Compound & System & Functional & Remark & Initial-state Ga 1s binding-energy shift (relative to its element's mean in the defect-free film) [eV] & Initial-state Ga 1s binding-energy shift (relative to the same atom without the defect) [eV] \\
\hline
amorphous indium gallium oxide with an atomic In:Ga ratio of 1:2 & Ga atom (neighbours O at 1.81, 1.85, 1.89 and 1.92 Å; nearest metal Ga at 3.08 Å; 2.67 Å from the defect) at interstitial H (charge +1; as a hydroxyl; nearest metals Ga at 2.5 Å, Ga at 2.6 Å, In at 2.7 Å, Ga at 2.7 Å and In at 2.9 Å) & DFT-r2SCAN & not checked against measurements; a learned potential made the glass; includes a lasting rearrangement of the glass; without the cell's charged background, about 0.2 eV higher per unit of positive charge; with the core hole its sign may differ & 0.37 & 0.48 \\